According to r2SCAN, a Zn atom (bonded to 4 O; 3.58 Å from the defect) at an O vacancy holding one H (charge +1; as H on metal; the missing O was bonded to 3 Ga; nearest metals Ga at 1.8 Å, Ga at 1.9 Å, Ga at 2.9 Å, Ga at 3.5 Å and Zn at 3.5 Å) in amorphous Ga-Zn-O with Ga:Zn = 2:1 (remark: such values missed their lab check; a learned potential made the glass) has a C_Q(⁶⁷Zn) of -23.7 MHz and a η (EFG) of 0.63.
According to r2SCAN, a Zn atom (bonded to 4 O at 1.95 to 2.05 Å) (the lower in coupling of 2 such) in amorphous Ga-Zn-O with Ga:Zn = 1:1 (defect-free, quenched sample 5) (remark: such values missed their lab check; a learned potential made the glass) has a C_Q(⁶⁷Zn) of 14.1 MHz and a η (EFG) of 0.17.
At the HSE06 on r2SCAN geometries level, a Zn atom (with a share of the trapped electrons; neighbours O at 1.96, 2.06 and 2.08 Å; nearest metal Zn at 2.62 Å; 1.84 Å from the defect) at an O vacancy holding one H (charge -1; as H on metal; the missing O was bonded to 1 In and 3 Zn; nearest metals In at 1.5 Å, Zn at 1.8 Å, Zn at 1.9 Å, Zn at 2.2 Å and In at 3.3 Å) in amorphous In-Zn-O with In:Zn = 1:3 (remark: such values missed their lab check; a learned potential made the glass; it may ionize in a larger cell; metals trap two of the electrons, and in HSE06 such forms are almost never as stable as charge +1) shows a C_Q(⁶⁷Zn) of 14.6 MHz and a η (EFG) of 0.75.
At the r2SCAN level, a Zn atom (bonded to 4 O; 3.53 Å from the defect) at an O vacancy (charge +2; the missing O was bonded to 2 Ga and 1 Zn; nearest metals Ga at 1.9 Å, Zn at 2.3 Å, Ga at 2.6 Å, Zn at 3.2 Å and Zn at 3.2 Å) in non-crystalline In–Ga–Zn oxide with [In]:[Ga]:[Zn] = 1:2:1 (remark: such values missed their lab check; a learned potential made the glass) shows a C_Q(⁶⁷Zn) of 23.4 MHz and a η (EFG) of 0.83.
At the r2SCAN level, a Zn atom (bonded to 4 O; 3.98 Å from the defect) at an O vacancy (charge 0; the missing O was bonded to 2 Ga and 1 Zn; nearest metals Ga at 1.6 Å, Ga at 1.8 Å, Zn at 2.5 Å, Zn at 3.0 Å and Zn at 3.4 Å) in amorphous Ga-Zn oxide (Ga:Zn = 1:5) (remark: such values missed their lab check; a learned potential made the glass; the sign means little, as η is near 1) shows a C_Q(⁶⁷Zn) of 7.7 MHz and a η (EFG) of 0.91.
At the r2SCAN level, a Zn atom (bonded to 4 O; 3.45 Å from the defect) at an O vacancy holding two H (charge +2; as one H on metal and a hydroxyl; the missing O was bonded to 4 Zn; nearest metals Zn at 1.8 Å, Zn at 1.9 Å, Zn at 2.1 Å, Zn at 2.4 Å and Zn at 3.4 Å) in amorphous Ga-Zn-O with Ga:Zn = 1:2 (remark: such values missed their lab check; a learned potential made the glass) shows a C_Q(⁶⁷Zn) of 32.2 MHz and a η (EFG) of 0.43.
According to HSE06 on r2SCAN geometries, a Zn atom (bonded to 5 O; 3.32 Å from the defect) at an O vacancy holding two H (charge 0; as two H on metals; the missing O was bonded to 1 In, 2 Ga and 1 Zn; nearest metals Ga at 2.0 Å, Ga at 2.2 Å, In at 2.3 Å, Zn at 2.8 Å and Ga at 3.4 Å) in non-crystalline In–Ga–Zn oxide with [In]:[Ga]:[Zn] = 2:3:1 (remark: such values missed their lab check; a learned potential made the glass) has a C_Q(⁶⁷Zn) of 20.5 MHz.
According to HSE06 on r2SCAN geometries, a Zn atom (bonded to 4 O; 2.97 Å from the defect) at interstitial H (charge +1; as a hydroxyl; nearest metals Zn at 2.4 Å, Zn at 2.5 Å, Zn at 2.5 Å, Zn at 2.6 Å and Zn at 2.6 Å) in amorphous In-Zn-O with In:Zn = 1:5 (remark: such values missed their lab check; a learned potential made the glass; includes a lasting rearrangement of the glass) has a C_Q(⁶⁷Zn) of -13.9 MHz.
According to HSE06 on r2SCAN geometries, a Zn atom (bonded to 4 O; 3.43 Å from the defect) at interstitial H (charge -1; as H on metal; nearest metals Zn at 1.8 Å, In at 2.0 Å, Zn at 2.6 Å, Ga at 2.8 Å and Ga at 2.9 Å) in non-crystalline In–Ga–Zn oxide with [In]:[Ga]:[Zn] = 1:3:2 (remark: such values missed their lab check; a learned potential made the glass; usually not the lowest form at this charge) has a C_Q(⁶⁷Zn) of 17.0 MHz.
At the HSE06 on r2SCAN geometries level, a Zn atom (bonded to 4 O; 2.77 Å from the defect) at an O vacancy with one H 2.6 Å away (charge -1; as H on metal; the missing O was bonded to 2 In and 2 Zn; the metals nearest to the vacant site are In at 1.6 Å, In at 1.9 Å, Zn at 2.6 Å, Zn at 2.7 Å and Zn at 2.9 Å) in non-crystalline In–Ga–Zn oxide with [In]:[Ga]:[Zn] = 5:1:6 (remark: such values missed their lab check; a learned potential made the glass; it may ionize in a larger cell; metals trap two of the electrons, and in HSE06 such forms are almost never as stable as charge +1; the sign means little, as η is near 1) shows a C_Q(⁶⁷Zn) of -27.3 MHz.
According to r2SCAN, a Zn atom (bonded to 5 O at 1.99 to 2.15 Å) in non-crystalline In–Ga–Zn oxide with [In]:[Ga]:[Zn] = 2:1:1 (defect-free, quenched sample 8) (remark: such values missed their lab check; a learned potential made the glass) has a C_Q(⁶⁷Zn) of 19.2 MHz and a η (EFG) of 0.70.
According to LAK on r2SCAN geometries, a Zn atom (bonded to 4 O; 3.59 Å from the defect) at an O vacancy (charge +2; the missing O was bonded to 1 In and 3 Zn; nearest metals Zn at 2.5 Å, In at 2.8 Å, Zn at 2.9 Å, Zn at 3.0 Å and Zn at 3.1 Å) in amorphous In-Zn oxide (In:Zn = 1:2) (remark: such values missed their lab check; a learned potential made the glass) has a C_Q(⁶⁷Zn) of 17.0 MHz.
At the HSE06 on r2SCAN geometries level, a Zn atom (bonded to 4 O; to 3 O without the defect; 2.56 Å from the defect) at interstitial H (charge +1; as a hydroxyl; nearest metals Zn at 2.6 Å, In at 2.6 Å, Ga at 2.6 Å, In at 2.7 Å and Zn at 2.8 Å) in amorphous InGaZnO4 (remark: such values missed their lab check; a learned potential made the glass; includes a lasting rearrangement of the glass) shows a C_Q(⁶⁷Zn) of 19.1 MHz.
According to r2SCAN, a Zn atom (bonded to 4 O; 3.13 Å from the defect) at an O vacancy holding one H (charge +1; as H on metal; the missing O was bonded to 3 In and 1 Zn; nearest metals In at 2.0 Å, Zn at 2.2 Å, In at 2.2 Å, In at 2.7 Å and Zn at 3.3 Å) in amorphous In-Zn-O with In:Zn = 2:1 (remark: such values missed their lab check; a learned potential made the glass) has a C_Q(⁶⁷Zn) of 25.5 MHz and a η (EFG) of 0.41.
At the LAK on r2SCAN geometries level, a Zn atom (bonded to 4 O; 3.80 Å from the defect) at an O vacancy with one H 2.2 Å away (charge -1; as H on metal; the missing O was bonded to 1 In and 3 Zn; the metals nearest to the vacant site are Zn at 1.5 Å, In at 1.9 Å, Zn at 2.4 Å, Zn at 2.5 Å and Zn at 3.7 Å) in non-crystalline In–Ga–Zn oxide with [In]:[Ga]:[Zn] = 2:1:2 (remark: such values missed their lab check; a learned potential made the glass; metals trap two of the electrons, and in HSE06 such forms are almost never as stable as charge +1) shows a C_Q(⁶⁷Zn) of -17.0 MHz.
At the r2SCAN level, a Zn atom (bonded to 3 O; to 4 O without the defect; 2.38 Å from the defect) at interstitial H (charge -1; as a hydroxyl; nearest metals Zn at 2.2 Å, Zn at 2.4 Å, Ga at 2.4 Å, Zn at 2.7 Å and Zn at 2.8 Å) in amorphous In-Ga-Zn oxide (In:Ga:Zn = 1:3:6) (remark: such values missed their lab check; a learned potential made the glass; metals trap two of the electrons, and in HSE06 such forms are almost never as stable as charge +1; includes a lasting rearrangement of the glass) shows a C_Q(⁶⁷Zn) of 19.9 MHz and a η (EFG) of 0.73.